DFT (r2SCAN) predicts that Sc5MgRh4 in P4/mmm has a ⟨q_Bader⟩(Mg) of -0.16 e.
DFT (r2SCAN) predicts that Ce4TiO4S4 in C2/m has a ⟨q_Bader⟩(Ce) of 2.07 e, a ⟨q_Bader⟩(Ti) of 1.95 e, a ⟨q_Bader⟩(O) of -1.29 e and a ⟨q_Bader⟩(S) of -1.26 e.
DFT (r2SCAN) gives La4Pt9Al24 in P-1 a ⟨q_Bader⟩(Pt) of -4.49 e.
DFT (r2SCAN) gives Ti in R-3m a ⟨q_Bader⟩(Ti) of 0.07 e.
DFT (r2SCAN) gives Sc12MgIn3 in P4/mmm a ⟨q_Bader⟩(Mg) of -0.76 e.
DFT (r2SCAN) predicts that K2AmTeO6 in Fm-3m has a ⟨q_Bader⟩(K) of 0.84 e, a ⟨q_Bader⟩(Am) of 2.43 e, a ⟨q_Bader⟩(Te) of 3.44 e and a ⟨q_Bader⟩(O) of -1.26 e.
DFT (r2SCAN) predicts that Ce2PtGa in Amm2 has a ⟨q_Bader⟩(Ce) of 1.33 e, a ⟨q_Bader⟩(Pt) of -1.73 e and a ⟨q_Bader⟩(Ga) of -0.93 e.
DFT (r2SCAN) gives Ti5CrMn4 in P4/mmm a ⟨q_Bader⟩(Ti) of 1.10 e, a ⟨q_Bader⟩(Cr) of -0.73 e and a ⟨q_Bader⟩(Mn) of -1.19 e.
DFT (r2SCAN) gives WCo4Ni15 in P4/mmm a ⟨q_Bader⟩(W) of 0.86 e, a ⟨q_Bader⟩(Co) of 0.25 e and a ⟨q_Bader⟩(Ni) of -0.12 e.
DFT (r2SCAN) predicts that Ce3Ir2B2N3 in I4/mmm has a ⟨q_Bader⟩(Ce) of 1.79 e, a ⟨q_Bader⟩(Ir) of -0.68 e, a ⟨q_Bader⟩(B) of 0.84 e and a ⟨q_Bader⟩(N) of -1.89 e.
DFT (r2SCAN) gives CoPd4Pt3 in C2/m a ⟨q_Bader⟩(Co) of 0.63 e, a ⟨q_Bader⟩(Pd) of 0.00 e and a ⟨q_Bader⟩(Pt) of -0.22 e.
r²SCAN+rVV10 predicts that Na2MgPaTe4 in P2/m has a ⟨q_Bader⟩(Na) of 0.85 e, a ⟨q_Bader⟩(Mg) of 1.65 e, a ⟨q_Bader⟩(Pa) of 1.93 e and a ⟨q_Bader⟩(Te) of -1.32 e.